{"formula": "Ba2PdSn6 intermetallic", "sg": "No. 164", "case": "(10-10) surface plane, 17.8 Å slab", "xc": "HSE06 hybrid DFT", "density of states within about 0.2 eV of the Fermi level [states/eV per atom]": 0.283}
{"formula": "CrMn2Ga intermetallic", "sg": "No. 123", "case": "(110) surface plane, 6.0 Å slab", "xc": "DFT (PBEsol)", "remark": "doubtful", "work function [eV]": 4.82}
{"formula": "Ga1 Mg2 N4 Sb1", "sg": "No. 26", "xc": "PET-OMAD-S+D3(BJ) (machine-learned potential)", "formation energy [eV per atom]": -0.52}
{"formula": "Ni1 S1 Se1(001) surface", "sg": "No. 198", "case": "14.2 Å slab", "xc": "optB86b-vdW", "density of states within about 0.2 eV of the Fermi level [states/eV per atom]": 0.721}
{"formula": "strontium niobium oxide (Sr3Nb4O12)", "sg": "No. 204", "case": "Hf(Nb), 1-in-8 replacement", "xc": "DFT (PBEsol)", "substitution energy [eV]": -2.00}
{"formula": "MgPt5Ag2 intermetallic", "sg": "No. 139", "xc": "PET-MAD-S 1.6 (machine-learned potential)", "bulk modulus [GPa]": 155}
{"formula": "Ir4Rh4Ni intermetallic", "sg": "No. 139", "case": "(110) surface plane, 11.3 Å slab", "xc": "r²SCAN+rVV10", "surface energy [J/m²]": 3.15}
{"formula": "V5B2C", "sg": "I4/mcm", "xc": "PET-OMAD-S (machine-learned potential)", "elastic constant C44 [GPa]": 180.8, "Poisson's ratio (Hill average)": 0.212}